Simulation summary

r²SCAN gives Ag<sub>2</sub>InTeSe<sub>4</sub> (space group I-4m2, tetragonal) a volume of 23.2 Å^3/atom.
r²SCAN gives La<sub>2</sub>Ir<sub>2</sub>Zn<sub>3</sub> (space group C2/m, monoclinic) an EFG tensor eigenvalue V<sub>zz</sub> for La of -8.57 ×10²¹ V/m², a La-site field-gradient asymmetry parameter of 0.58, a modulus of the lanthanum nuclear quadrupole coupling e²Qq/h of 42.7 MHz and a highest pure quadrupole resonance frequency of lanthanum of 8.82 MHz.
r2SCAN+rVV10 predicts that Ca<sub>3</sub>AsP (space group P2<sub>1</sub>/c, monoclinic) has an EFG tensor eigenvalue V<sub>zz</sub> for As of -2.88 ×10²¹ V/m², an As-site field-gradient asymmetry parameter of 0.62, a modulus of the arsenic nuclear quadrupole coupling e²Qq/h of 21.6 MHz, a highest pure quadrupole resonance frequency of arsenic of 11.5 MHz, an EFG tensor eigenvalue V<sub>zz</sub> for P of 2.15 ×10²¹ V/m² and a P-site field-gradient asymmetry parameter of 0.52.
r2SCAN+U predicts that K<sub>2</sub>PuO<sub>2</sub>Cl<sub>4</sub> (space group C2/m, monoclinic) has a Pu–O nearest-neighbor distance of 1.73 Å, a Pu–Cl nearest-neighbor distance of 2.68 Å and a K–Cl nearest-neighbor distance of 3.24 Å.
r²SCAN predicts that Ir<sub>4</sub>PdB<sub>4</sub> (space group P-1, triclinic) has a 5d-projected local density of states at the Fermi level per eV per iridium atom of 0.47, a 4d-projected local density of states at the Fermi level per eV per palladium atom of 0.29 and a 2p-projected local density of states at the Fermi level per eV per boron atom of 0.10.
r²SCAN predicts that La2Pt5Cu5 (space group Pmmm) has a mean Bader atomic volume of lanthanum of 20.3 Å^3, a mean Bader atomic volume of platinum of 20.4 Å^3 and a mean Bader atomic volume of copper of 12.1 Å^3.
r²SCAN predicts that YGeSe (space group I4/mmm) has an average QTAIM charge of Y of 1.85 e, an average QTAIM charge of Ge of -0.55 e and an average QTAIM charge of Se of -1.30 e.
r²SCAN predicts that Zr<sub>5</sub>Zn<sub>4</sub>Al (space group P4/mmm, tetragonal) has a 4d-projected local density of states at the Fermi level per eV per zirconium atom of 0.72, a 3d-projected local density of states at the Fermi level per eV per zinc atom of 0.009 and a 3p-projected local density of states at the Fermi level per eV per aluminum atom of 0.10.